compound & space group & system & theory & remark & result \\
\hline
NiSi & Pnma & randomly placed Si vacancies, 3.1 per 100 lattice sites, or 6% of the Si sites & DFT-PBEsol & a cell changed shape, which a film might not allow & root-mean-square displacement of the atoms from their lattice sites 0.10 Å; largest principal strain against the perfect crystal at equal volume (in any cell, uncertain by up to 2 points) 5.7 % \\
rhodium metal & No. 225 & randomly distributed B interstitials, c = 5.8/100 per lattice site & DFT-PBEsol & - & root-mean-square displacement of the atoms from their lattice sites 0.08 Å; largest principal strain against the perfect crystal at equal volume (in any cell, uncertain by up to 2 points) 0.1 %; mean number of Rh neighbors of an interstitial 6 \\